1. ordered In0.5Al0.5Sb0.25As0.25P0.5 (#25), (1,1) superlattice: GGA-PBEsol mean Sb–neighbor distance (4 nearest neighbors) 2.691 Å
2. ordered Mg0.5Zn0.5Se (#29), (2,2) superlattice: GGA-PBEsol electron effective mass 0.15 m_0
3. ordered GaTe0.5Se0.5, free-standing 2D crystal, parallel-stacked bilayer with Te in the hollow position: HSE06@PBE calculated smallest direct gap 1.654 eV
4. ordered Cd0.75Zn0.25Te0.5Se0.5 (#6): GGA-PBEsol mean Te–neighbor distance (4 nearest neighbors) 2.720 Å
5. ZrSnS2Se2 (#17), (2,2) superlattice: GGA-PBE E_form -0.72 eV per atom
6. InTe, free-standing 2D crystal, 2L, θ = 180°, Te atop In: PBE+D3 calculated smallest direct gap 1.116 eV
7. HfZrTi2O8 (C222): SevenNet-l3i5+D3(BJ) (machine-learned potential) E_form -3.24 eV per atom
8. LaPd2Ga2 (#129): PET-MAD-S 1.6 (machine-learned potential) volume per atom 19.6 A^3/atom
9. Ba2TeSe (P4/mmm), 1 + 1 superlattice: GGA-PBE mh* (harmonic average over directions) 0.409 m_0
10. AlSbO3 (#221): mBJ mh* (harmonic average over directions) 0.378 m_0
11. NiPd (#187), (1,1) superlattice: PET-OMat-S (machine-learned potential) bulk elastic modulus 179 GPa
12. MgZnPI (#7), (2,2) superlattice: SevenNet-l3i5 (machine-learned potential) E_form -0.56 eV per atom
13. CoNiCu (P3m1): r²SCAN+rVV10 magnetic moment per atom 0.81 μ_B/atom
14. Ga2NAs (#156): LAK volume per atom 17.5 A^3/atom
15. ScInGaAlO6 (#146), (1,1) superlattice: SevenNet-0 (machine-learned potential) volume per atom 10.8 A^3/atom
16. TaS2, free-standing 2D crystal, 2L, θ = 180°, S atop Ta: LDA workfunction 5.32 eV